Computed values

Q: What does DD-PBE0 on HSE06 geometries give for S on As's site next to interstitial H in zinc-blende GaAs in F-43m (charge +1, spin 1/2, about C3v symmetry, nucleus: H with 1 S at 1.60 Å and 1 Ga at 1.76 Å, part of the defect, 1.6 Å from the atom with the most spin) (remark: this charge is never the stable one)?
A: The isotropic ¹H hyperfine coupling a is 188 MHz, the axial ¹H hyperfine coupling b (A∥ = a + 2b) is 16.0 MHz and the net spin on the atom (in its Voronoi cell) is 0.232 electrons.

Task: estimate the PBEsol on HSE06 geometries result for C on B's site next to interstitial H in BN in F-43m (charge +1, spin 1/2, about C3v symmetry, nucleus: H with 1 N at 1.04 Å and 1 C at 1.27 Å, part of the defect, 1.27 Å from the atom with the most spin).
Answer: isotropic ¹H hyperfine coupling a -33.5 MHz, axial ¹H hyperfine coupling b (A∥ = a + 2b) 64.8 MHz and net spin on the atom (in its Voronoi cell) 0.110 electrons